Relaxed structures from a DFT study of Sb on P's site at the In core of the 30° Shockley partial in InP (F-43m)

They can include metastable forms and reference structures, such as a clean host or a free molecule. Learned potentials proposed many of the starting structures, and made any amorphous part.

The defect in the dipole's cell (In288P287Sb, charge +2), relaxed in r2SCAN:
576
Lattice="22.3452 -20.4671 0.9988 21.172 20.4671 -0.9253 0 0 16.707" pbc="T T T"
P 13.007 9.777 -0.393
In 27.535 7.244 -0.251
P 27.508 9.793 -0.257
In 15.433 10.622 -0.271
In 29.906 10.649 -0.345
P 15.465 13.189 -0.252
P 17.892 6.39 -0.219
P 25.139 6.381 -0.185
In 20.308 7.231 -0.184
P 20.281 9.786 -0.206
In 22.693 10.634 -0.203
P 22.697 13.189 -0.17
In 17.89 14.038 -0.177
In 25.101 14.043 -0.205
P 22.807 2.971 -0.092
In 17.965 3.838 -0.145
In 25.203 3.829 -0.116
P 17.961 16.601 -0.09
P 25.128 16.596 -0.125
In 20.389 17.47 -0.069
In 15.859 0.442 0.042
In 22.945 0.419 0.05
P 13.522 -0.478 0.142
P 20.543 -0.428 0.056
P 27.756 -0.45 0.08
In 30.073 0.539 0.139
P 18.298 -3.826 0.21
In 20.705 -2.979 0.182
In 13.549 -3.032 0.292
In 28.003 -3.005 0.267
P 30.521 -7.254 0.411
P 32.982 -3.829 0.449
In 11.175 -6.56 0.477
In 32.952 -6.408 0.529
P 11.226 -4.046 0.49
P 8.737 -7.279 0.615
In 6.345 -3.002 0.73
In 35.424 -3.034 0.808
P 6.392 -0.44 0.866
In 4.059 0.471 0.982
P 35.705 -0.46 1.147
P 42.953 -0.438 1.092
In 40.567 0.433 1.156
P 4.406 3.004 1.235
In 6.86 3.829 1.301
In 35.983 3.933 1.447
P 6.919 6.384 1.423
In 33.512 0.656 1.486
P 35.974 6.465 1.526
P 9.974 -0.635 1.627
In 9.359 7.19 1.625
P 11.892 2.919 1.72
P 33.562 3.14 1.664
In 31.145 7.296 1.702
P 31.133 9.836 1.728
In 11.799 10.633 1.686
P 14.244 6.378 1.773
P 28.747 6.442 1.85
P 16.653 9.785 1.828
In 26.302 10.641 1.838
In 14.302 3.821 1.852
In 28.768 3.904 1.912
P 21.52 6.381 1.912
In 16.667 7.226 1.859
In 23.926 7.233 1.901
P 23.899 9.787 1.883
In 19.072 10.631 1.881
P 19.092 13.19 1.911
P 26.302 13.193 1.869
In 21.507 14.045 1.928
P 19.18 2.977 1.965
P 26.408 2.976 1.985
In 21.588 3.827 1.984
P 21.567 16.603 2.014
In 23.979 17.472 1.989
In 12.243 0.41 2.145
In 19.346 0.43 2.147
In 26.547 0.424 2.146
In 21.948 -16.611 2.232
P 16.948 -0.426 2.192
P 24.163 -0.442 2.151
P 31.382 -0.434 2.192
P 19.535 -17.476 2.272
P 22.008 -14.055 2.324
In 24.426 -13.206 2.336
In 21.995 -6.389 2.346
P 21.93 -3.834 2.275
In 17.103 -2.977 2.303
In 24.341 -2.994 2.291
In 17.216 -13.173 2.373
P 17.203 -10.626 2.414
P 24.446 -10.647 2.373
In 19.615 -9.783 2.369
In 26.867 -9.809 2.424
P 19.584 -7.231 2.358
P 26.859 -7.245 2.399
In 14.753 -6.396 2.442
P 14.709 -3.843 2.407
P 29.244 -3.838 2.391
In 29.283 -6.411 2.479
In 9.961 -3.098 2.472
In 31.668 -3.002 2.459
P 31.725 -10.7 2.576
In 12.374 -9.804 2.554
P 12.356 -7.259 2.602
P 34.171 -7.259 2.639
In 7.53 -6.428 2.708
In 36.599 -6.423 2.829
P 7.558 -3.88 2.768
In 7.825 0.431 2.796
P 36.651 -3.848 2.91
In 39.098 -3.009 2.998
P 2.975 -0.437 3.09
In 0.592 0.44 3.144
P 39.287 -0.443 3.203
In 36.926 0.481 3.267
P 8.136 2.928 3.374
P 37.101 3.021 3.531
In 34.778 7.278 3.641
In 10.594 3.718 3.749
P 10.585 6.302 3.736
In 32.318 3.94 3.776
P 32.359 6.469 3.779
In 13.003 7.196 3.847
P 13.011 9.77 3.792
In 29.919 10.673 3.822
In 27.529 7.273 3.938
P 27.515 9.82 3.923
In 15.432 10.628 3.907
P 15.459 13.197 3.928
P 15.526 2.968 3.977
P 29.979 3.012 3.995
In 17.95 3.818 4.038
P 17.886 6.375 3.959
P 25.139 6.391 3.991
In 20.302 7.225 3.995
P 20.284 9.783 3.971
In 22.696 10.638 3.975
P 22.714 13.196 4.005
In 17.884 14.039 3.999
In 25.121 14.059 3.971
P 25.19 16.619 4.049
P 22.803 2.974 4.083
In 25.194 3.839 4.061
P 17.944 16.602 4.085
In 20.369 17.465 4.107
P 20.573 -0.437 4.226
P 27.778 -0.448 4.246
In 15.66 0.425 4.242
In 22.958 0.424 4.223
In 30.134 0.479 4.234
P 23.133 -17.471 4.319
In 25.556 -16.61 4.331
In 18.351 -16.6 4.367
P 25.627 -14.054 4.429
In 20.806 -13.195 4.417
P 23.21 -7.237 4.442
In 18.377 -6.391 4.449
P 18.317 -3.839 4.384
P 25.571 -3.841 4.4
In 20.718 -2.988 4.358
P 13.221 -0.434 4.37
P 18.39 -14.046 4.455
In 28.053 -13.215 4.502
P 28.087 -10.652 4.524
P 20.814 -10.638 4.456
In 16.001 -9.792 4.515
In 23.231 -9.794 4.457
P 15.973 -7.244 4.513
In 25.629 -6.401 4.476
In 13.476 -2.983 4.474
In 27.988 -3.002 4.454
P 13.598 -10.653 4.607
In 30.515 -9.817 4.643
P 30.524 -7.239 4.59
P 32.969 -3.773 4.6
In 32.947 -6.369 4.691
In 11.112 -6.349 4.663
P 11.057 -3.761 4.683
P 8.731 -7.246 4.788
In 6.434 -2.995 4.898
In 35.42 -3.01 4.997
P 6.739 -0.437 4.989
In 4.297 0.431 5.123
P 35.694 -0.439 5.344
P 42.863 -0.439 5.259
In 40.48 0.44 5.316
P 4.447 2.984 5.401
In 6.886 3.815 5.458
P 6.933 6.377 5.585
In 35.981 3.936 5.656
P 35.973 6.468 5.725
In 9.365 7.196 5.793
In 33.539 0.681 5.884
P 11.842 2.884 5.928
P 33.555 3.164 5.867
In 31.132 7.304 5.874
P 31.128 9.842 5.893
In 11.796 10.653 5.856
In 14.275 3.788 6.041
P 14.234 6.351 5.955
P 28.746 6.419 6.011
In 16.657 7.213 6.035
P 16.651 9.776 6.001
In 26.298 10.642 6.019
P 19.186 2.976 6.14
In 28.768 3.874 6.082
P 21.52 6.38 6.089
In 23.925 7.231 6.08
P 23.897 9.785 6.062
In 19.071 10.627 6.056
P 19.095 13.187 6.081
P 26.294 13.191 6.053
In 21.51 14.046 6.097
In 23.984 17.482 6.144
P 26.398 2.974 6.153
In 21.592 3.828 6.162
P 21.573 16.605 6.175
P 16.965 -0.436 6.29
P 24.153 -0.444 6.324
P 31.375 -0.444 6.326
In 19.356 0.427 6.286
In 26.536 0.423 6.308
P 19.514 -17.474 6.446
In 21.931 -16.607 6.409
P 21.999 -14.052 6.5
In 24.416 -13.198 6.514
P 24.443 -10.641 6.548
P 19.581 -7.231 6.542
In 21.994 -6.391 6.527
P 14.709 -3.853 6.533
P 21.926 -3.836 6.46
In 17.101 -2.986 6.459
In 24.335 -2.995 6.473
In 17.215 -13.171 6.559
P 17.202 -10.624 6.601
In 19.614 -9.784 6.551
In 26.866 -9.805 6.604
P 26.859 -7.242 6.576
In 14.757 -6.405 6.599
P 29.245 -3.832 6.57
In 12.105 0.402 6.566
P 31.729 -10.694 6.748
In 12.373 -9.813 6.688
P 12.358 -7.269 6.688
In 29.282 -6.404 6.661
In 31.676 -3.006 6.652
P 34.163 -7.234 6.804
In 7.524 -6.442 6.897
In 9.927 -3.096 6.912
In 36.593 -6.405 7.008
P 7.527 -3.898 6.99
P 36.641 -3.833 7.097
In 39.091 -3.005 7.178
P 3 -0.423 7.17
In 0.607 0.441 7.244
In 7.683 0.448 7.223
P 39.286 -0.443 7.395
In 36.917 0.467 7.507
P 8.092 2.965 7.576
P 9.933 -0.626 7.739
P 37.1 3.014 7.725
In 34.763 7.311 7.831
In 10.562 3.739 7.945
P 10.576 6.317 7.913
In 32.312 3.978 7.977
P 32.345 6.506 7.951
In 12.999 7.202 8.019
P 13.011 9.775 7.958
In 29.905 10.65 7.998
P 17.894 6.388 8.136
In 27.532 7.249 8.109
P 20.282 9.786 8.149
P 27.507 9.797 8.096
In 15.434 10.628 8.079
P 15.466 13.195 8.093
P 15.556 2.973 8.152
P 29.976 3.018 8.158
In 17.966 3.837 8.211
In 25.201 3.828 8.245
P 25.137 6.381 8.168
In 20.309 7.231 8.173
In 22.693 10.635 8.154
P 22.697 13.19 8.184
In 17.893 14.039 8.17
In 25.101 14.045 8.151
P 25.127 16.598 8.228
P 22.804 2.97 8.263
P 17.964 16.6 8.251
In 20.39 17.471 8.277
P 20.537 -0.43 8.408
P 27.746 -0.445 8.398
In 15.86 0.441 8.398
In 22.938 0.418 8.4
In 30.101 0.478 8.353
P 23.139 -17.472 8.48
In 25.564 -16.612 8.487
In 20.702 -2.981 8.536
P 13.522 -0.479 8.497
In 18.34 -16.602 8.55
P 25.631 -14.056 8.593
P 18.392 -14.048 8.635
In 20.805 -13.197 8.597
P 20.817 -10.641 8.634
In 23.232 -9.796 8.637
P 23.212 -7.24 8.619
In 18.365 -6.382 8.628
P 18.296 -3.828 8.564
P 25.569 -3.843 8.575
In 13.549 -3.032 8.646
In 27.983 -2.994 8.631
In 28.061 -13.227 8.668
P 28.089 -10.66 8.698
In 15.988 -9.779 8.695
P 15.956 -7.227 8.694
In 25.629 -6.401 8.654
P 13.574 -10.609 8.787
In 30.516 -9.818 8.818
P 30.527 -7.24 8.767
In 11.175 -6.56 8.829
P 11.226 -4.046 8.843
P 32.979 -3.765 8.784
In 32.948 -6.356 8.868
P 8.737 -7.278 8.963
In 6.346 -3.002 9.084
In 35.425 -2.939 9.185
P 6.391 -0.44 9.216
In 4.058 0.471 9.33
P 42.956 -0.436 9.415
P 35.621 -0.387 9.539
In 40.57 0.435 9.46
P 4.407 3.004 9.587
In 6.86 3.83 9.654
In 35.931 3.914 9.84
P 6.92 6.385 9.775
P 35.974 6.456 9.892
P 9.973 -0.635 9.982
P 33.52 3.158 10.011
In 9.359 7.193 9.977
In 11.798 10.641 10.028
P 11.892 2.919 10.075
P 14.245 6.377 10.127
In 31.132 7.323 10.056
P 31.128 9.859 10.076
In 14.302 3.821 10.206
P 28.753 6.419 10.188
In 16.667 7.227 10.212
P 16.653 9.786 10.177
P 23.901 9.786 10.239
In 19.072 10.633 10.235
In 26.305 10.64 10.195
P 26.302 13.193 10.224
P 19.184 2.978 10.321
P 26.419 2.975 10.334
In 21.592 3.826 10.342
In 28.798 3.87 10.269
P 21.523 6.38 10.268
In 23.93 7.231 10.259
P 19.09 13.193 10.263
In 21.505 14.048 10.28
In 23.976 17.474 10.341
P 31.285 -0.449 10.396
P 21.564 16.606 10.364
P 16.952 -0.424 10.547
P 24.161 -0.443 10.494
In 12.243 0.409 10.499
In 19.352 0.43 10.504
In 26.548 0.421 10.481
P 19.53 -17.476 10.616
In 21.942 -16.612 10.58
P 21.928 -3.835 10.629
In 24.338 -2.994 10.649
In 33.529 0.688 10.602
P 22.007 -14.056 10.674
In 17.208 -13.174 10.734
In 24.425 -13.209 10.688
P 24.444 -10.65 10.725
In 19.614 -9.784 10.723
P 19.583 -7.231 10.711
In 21.994 -6.389 10.699
P 29.232 -3.847 10.742
In 17.105 -2.975 10.657
P 17.203 -10.626 10.769
In 26.865 -9.812 10.778
P 26.855 -7.251 10.752
In 14.754 -6.393 10.796
In 29.277 -6.411 10.836
P 14.71 -3.84 10.761
In 9.961 -3.099 10.825
In 31.644 -2.968 10.803
P 31.727 -10.698 10.926
In 12.374 -9.798 10.91
P 12.357 -7.254 10.954
P 34.174 -7.251 10.965
In 7.531 -6.431 11.061
P 7.557 -3.881 11.122
In 36.6 -6.41 11.171
P 36.663 -3.843 11.249
In 7.82 0.429 11.15
In 39.112 -3.011 11.345
P 2.97 -0.435 11.436
P 39.405 -0.462 11.534
In 0.585 0.44 11.482
In 37.034 0.391 11.594
P 8.133 2.927 11.727
P 37.105 2.972 11.88
In 34.778 7.298 11.995
In 10.592 3.718 12.102
In 32.379 4.022 12.137
P 10.583 6.302 12.088
P 32.348 6.543 12.135
P 13.007 9.773 12.138
In 13 7.199 12.197
In 29.92 10.674 12.181
P 15.527 2.97 12.331
P 30.033 3.02 12.33
P 17.886 6.377 12.313
P 25.149 6.386 12.345
In 20.303 7.227 12.349
In 27.546 7.255 12.285
P 20.283 9.785 12.325
P 27.521 9.806 12.274
In 15.43 10.626 12.256
In 22.696 10.639 12.329
P 15.457 13.192 12.271
In 25.12 14.06 12.325
P 22.816 2.974 12.438
In 17.951 3.82 12.392
In 25.211 3.833 12.415
P 22.711 13.199 12.359
In 17.881 14.037 12.353
P 17.946 16.597 12.441
P 25.186 16.62 12.403
In 30.114 0.457 12.481
In 20.369 17.465 12.461
P 20.587 -0.433 12.582
P 27.748 -0.445 12.588
In 15.663 0.426 12.597
In 22.977 0.424 12.58
P 23.129 -17.471 12.666
In 18.328 -16.612 12.714
In 25.553 -16.612 12.681
P 18.321 -3.833 12.739
In 20.722 -2.984 12.713
P 13.223 -0.433 12.724
P 18.396 -14.053 12.805
P 25.627 -14.057 12.781
In 20.806 -13.198 12.768
P 20.815 -10.641 12.809
In 23.23 -9.796 12.809
P 23.208 -7.239 12.795
In 18.381 -6.385 12.802
In 25.626 -6.403 12.828
P 25.571 -3.844 12.754
In 13.477 -2.981 12.827
In 27.989 -2.996 12.803
In 28.053 -13.217 12.854
P 28.088 -10.655 12.876
In 16.007 -9.781 12.868
P 15.978 -7.235 12.867
P 30.531 -7.242 12.939
P 32.997 -3.785 12.921
P 13.605 -10.634 12.961
In 30.516 -9.817 12.994
In 32.96 -6.368 13.021
In 11.112 -6.347 13.017
P 11.057 -3.759 13.036
P 8.731 -7.245 13.143
In 6.431 -2.997 13.252
In 35.454 -2.989 13.346
P 6.73 -0.438 13.343
In 33.807 0.769 13.372
In 4.286 0.429 13.478
P 42.895 -0.443 13.618
P 35.953 -0.489 13.734
In 40.519 0.436 13.675
P 4.442 2.982 13.754
In 6.882 3.813 13.812
P 6.93 6.374 13.939
In 35.991 3.96 13.984
P 36 6.492 14.068
In 9.363 7.193 14.146
P 33.606 3.176 14.187
In 31.134 7.316 14.243
In 11.795 10.648 14.206
P 11.841 2.885 14.281
P 14.231 6.354 14.308
P 31.129 9.853 14.259
In 14.273 3.79 14.394
In 28.804 3.852 14.41
P 21.524 6.381 14.442
P 28.756 6.407 14.367
In 16.655 7.215 14.387
In 23.931 7.23 14.43
P 16.647 9.778 14.354
P 23.899 9.783 14.414
In 19.067 10.627 14.41
In 26.303 10.636 14.368
P 19.091 13.188 14.438
P 26.295 13.186 14.405
P 19.189 2.978 14.493
P 26.421 2.977 14.512
In 21.596 3.827 14.513
In 21.506 14.047 14.453
P 21.569 16.606 14.533
In 23.981 17.482 14.501
P 16.97 -0.433 14.644
In 19.363 0.429 14.64
P 24.173 -0.439 14.69
Sb 31.633 -0.343 14.741
In 26.562 0.428 14.666
P 19.517 -17.475 14.791
In 21.93 -16.61 14.759
P 21.932 -3.831 14.815
In 17.103 -2.983 14.813
In 24.343 -2.991 14.826
P 22 -14.055 14.852
In 17.234 -13.156 14.906
In 24.416 -13.202 14.866
P 24.439 -10.646 14.901
In 19.623 -9.775 14.903
P 26.85 -7.256 14.928
P 19.587 -7.223 14.896
In 21.999 -6.386 14.88
P 29.245 -3.863 14.914
P 14.711 -3.85 14.887
In 12.104 0.402 14.918
P 17.213 -10.611 14.953
In 12.374 -9.806 15.041
In 26.862 -9.815 14.956
P 12.359 -7.263 15.043
In 14.759 -6.401 14.953
In 29.271 -6.424 15.007
In 31.7 -3.102 15.001
P 31.726 -10.699 15.1
P 34.161 -7.242 15.15
In 7.525 -6.444 15.254
P 7.527 -3.899 15.344
In 9.926 -3.097 15.265
In 36.596 -6.431 15.359
P 36.661 -3.865 15.439
In 39.101 -3.006 15.536
P 2.997 -0.423 15.534
In 0.603 0.44 15.617
In 7.679 0.447 15.576
P 39.369 -0.453 15.778
In 37.014 0.468 15.833
P 8.089 2.964 15.929
P 9.931 -0.626 16.091
P 37.123 3.015 16.057
In 34.769 7.315 16.162
In 10.56 3.738 16.298
In 32.356 3.944 16.27
P 10.574 6.316 16.267
P 32.36 6.482 16.307
In 12.996 7.203 16.374
P 15.555 2.975 16.504
P 29.987 3.065 16.549
P 23.135 -17.473 16.836
In 25.561 -16.615 16.842
In 18.36 -16.601 16.901
P 25.628 -14.059 16.948
P 25.581 -3.839 16.928
P 18.402 -14.047 16.985
In 20.813 -13.194 16.95
In 28.058 -13.232 17.023
P 20.821 -10.639 16.988
In 15.991 -9.777 17.045
In 23.235 -9.794 16.99
P 15.957 -7.225 17.048
P 23.215 -7.237 16.973
In 18.367 -6.38 16.981
In 25.632 -6.399 17.005
P 28.085 -10.666 17.052
P 13.576 -10.606 17.139
In 30.512 -9.829 17.172
